First-principles data

Calculations on α-IrV (space group Cmmm) (-1.2% [010] uniaxial strain) with HSE06 yield an electronic density of states near the Fermi level (within about 0.2 eV) of 0.143 states/eV per atom, a strain energy E$_s$ of 2.420 meV/atom and an applied uniaxial stress (σ > 0 for tension) of -4.743 GPa.
Calculations on Sn$_2$Pd (space group Fm$\bar{3}$m) with r2SCAN yield an electronic density of states near the Fermi level (within about 0.2 eV) of 0.362 states/eV per atom and a Fermi-surface average of v$_F$ of 10.25 10⁵ m/s.
Calculations on LiMoTa$_2$ (space group P4/mmm) with SG4 yield an electronic density of states near the Fermi level (within about 0.2 eV) of 0.807 states/eV per atom and a Fermi-surface average of v$_F$ of 3.682 10⁵ m/s.
With HISS, we obtain for Ti6PdIn (space group Pm-3) an electronic density of states near the Fermi level (within about 0.2 eV) of 0.520 states/eV per atom.
With mBEEF, we obtain for V2SiMoC4 (space group P3m1) an electronic density of states near the Fermi level (within about 0.2 eV) of 0.489 states/eV per atom.
With LDA, we obtain for AuSb (space group Fm$\bar{3}$m) an electronic density of states near the Fermi level (within about 0.2 eV) of 0.470 states/eV per atom, a Fermi-surface average of v$_F$ of 12.99 10⁵ m/s, an unscreened plasma energy averaged over polarisation directions of 10.01 eV and a ρ × λ (directional average) of 6.797 10⁻¹⁶ Ω m².
Calculations on Cu3Sn4 (space group C2/m) (on the lattice of Au3Sn4) with LDA yield an electronic density of states near the Fermi level (within about 0.2 eV) of 0.483 states/eV per atom.
Calculations on SrMg2In2 (space group I4/mmm) with optB86b-vdW yield an electronic density of states near the Fermi level (within about 0.2 eV) of 0.451 states/eV per atom.
Calculations on AlNb2C2 (space group Immm) (on the lattice of ZrNb2C2) with r2SCAN+SOC yield an electronic density of states near the Fermi level (within about 0.2 eV) of 0.470 states/eV per atom.
Calculations on Ba$_2$LiNTe (space group P4/mmm) with r2SCAN yield an electronic density of states near the Fermi level (within about 0.2 eV) of 0.153 states/eV per atom.
Calculations on Cu$_2$Zr (space group Cmcm) with PBEsol yield an electronic density of states near the Fermi level (within about 0.2 eV) of 0.981 states/eV per atom.
Calculations on Zr4ZnSiC2 (space group P-6m2) with LDA yield an electronic density of states near the Fermi level (within about 0.2 eV) of 0.585 states/eV per atom.
With HSE06, we obtain for hcp Rh an electronic density of states near the Fermi level (within about 0.2 eV) of 1.326 states/eV per atom.
Calculations on Bi$_2$NbHf$_3$P$_2$ (space group P3m1) (keeping the Hf$_3$ZrBi$_2$P$_2$ lattice) with r2SCAN yield an electronic density of states near the Fermi level (within about 0.2 eV) of 0.353 states/eV per atom.
With N12, we obtain for Rh$_5$W$_3$ (space group Amm2) (remark: doubtful: the average over energy may be far from the value at the Fermi level itself, and can even change the other way) an electronic density of states near the Fermi level (within about 0.2 eV) of 0.852 states/eV per atom.
With HISS, we obtain for Ni5ZnAl2 (space group Cmmm) an electronic density of states near the Fermi level (within about 0.2 eV) of 0.175 states/eV per atom.
With LDA, we obtain for BiTi$_2$ (space group I4/mmm) an electronic density of states near the Fermi level (within about 0.2 eV) of 1.125 states/eV per atom.
With r2SCAN+D3(BJ), we obtain for Al$_2$LaC$_2$ (space group P$\bar{3}$m1) an electronic density of states near the Fermi level (within about 0.2 eV) of 0.234 states/eV per atom.
Calculations on Hg$_2$BC$_2$ (space group I4/mmm) with optB86b-vdW yield an electronic density of states near the Fermi level (within about 0.2 eV) of 0.237 states/eV per atom.
Calculations on InCuSc (space group P6$_3$/mmc) with mBEEF yield an electronic density of states near the Fermi level (within about 0.2 eV) of 0.677 states/eV per atom.
With AM05, we obtain for AgCu$_2$ (space group P4/nmm) an electronic density of states near the Fermi level (within about 0.2 eV) of 0.305 states/eV per atom.
Calculations on AlNbMn (space group P6$_3$/mmc) with HSE06 (remark: doubtful) yield an electronic density of states near the Fermi level (within about 0.2 eV) of 0.490 states/eV per atom.
Calculations on NiB (space group Pnma) with PBEsol yield an electronic density of states near the Fermi level (within about 0.2 eV) of 0.406 states/eV per atom, a polycrystalline shear modulus in the Voigt-Reuss-Hill approximation of 120.7 GPa, a Hill-averaged Young's modulus of 316.6 GPa, an E − E(Cmcm) of 3.70 meV/atom, a Hill-averaged Poisson ratio of 0.311 and a longitudinal sound velocity v$_l$ (polycrystalline) of 7.754 km/s.
Calculations on Zn$_3$AuCd$_2$ (space group R$\bar{3}$m) with r2SCAN yield an electronic density of states near the Fermi level (within about 0.2 eV) of 0.241 states/eV per atom, an unscreened plasma energy averaged over polarisation directions of 6.861 eV, an intraband plasma frequency ω$_p$ (E ∥ ab) of 7.274 eV, a free-carrier plasma energy in the c direction of 5.950 eV, a ρ × λ (directional average) of 13.33 10⁻¹⁶ Ω m² and a basal-plane resistivity scaling figure of merit (ρ$_{0λ}$) of 12.14 10⁻¹⁶ Ω m².